Be4TeO7 (F-43m), (111) biaxial strain, ε = -1.5%
functional: PBEsol
calculated smallest direct gap: 1.556 eV